| compound | system | method | remark | local density of states at the Fermi energy in cation plane 1 [per eV per cation] | local density of states at the Fermi energy in cation plane 2 [per eV per cation] | local density of states at the Fermi energy in cation plane 3 [per eV per cation] | local density of states at the Fermi energy in cation plane 4 [per eV per cation] | local density of states at the Fermi energy in cation plane 5 [per eV per cation] | local density of states at the Fermi energy in cation plane 6 [per eV per cation] |
|---|---|---|---|---|---|---|---|---|---|
| orthorhombic (Pca2_1) Hf₀.₅Zr₀.₅O₂(001) ferroelectric capacitor with Rh(110) electrodes at zero bias | cation-ordered monodomain film of 8 cation layers, fcc Rh electrodes strained to the film lattice, sharp interfaces, P relative to cubic fluorite, layer index increasing along P | r²SCAN+rVV10 | not checked against measurements | 0.045 | 0.0040 | 0.00021 | 1.7e-05 | 3.1e-05 | 0.00038 |
| ferroelectric Pca2_1 HfO₂(111) film sandwiched between W-terminated WN(0001) electrodes under short-circuit conditions | monodomain film of 6 cation layers, abrupt interfaces, WN in the NiAs structure strained to match it, cubic fluorite as the nonpolar reference, layer 1 at the tail of the polarization vector | r²SCAN+rVV10 | not checked against measurements; the electrode is strained by up to 5.0% | 0.037 | 0.0018 | 0.00011 | 0.00043 | 0.0064 | 0.14 |
| FE PbTiO₃ (tetragonal, P4mm, (001) orientation) between the Rh-terminated faces of two RhAl(001) electrodes shorted together | single-domain PbO-terminated slab, 17 cation layers thick, CsCl-type RhAl constrained to the slab's in-plane lattice, abrupt contacts, polarization directed away from the contact where layer numbering starts | r²SCAN+rVV10 | not checked against measurements; the electrode is strained by up to 7.8% | 0.15 | 0.050 | 0.0062 | 0.0021 | 0.00019 | 8.7e-05 |
| orthorhombic (Pca2_1) Hf₀.₅Zr₀.₅O₂(111) ferroelectric capacitor with Ru(0001) electrodes at zero bias | 6 cation planes thick, ordered alloy, hcp Ru strained to fit the film, abrupt single-domain model, polarization counted from cubic fluorite, with 1/2 O added and 1/2 H added for each outermost cation at its top interface, polarized toward the top interface, planes counted from the interface that the polarization points away from | r²SCAN+rVV10 | not checked against measurements; the film became distorted at an interface | 0.080 | 0.0046 | 0.00020 | 7.7e-05 | 0.0014 | 0.022 |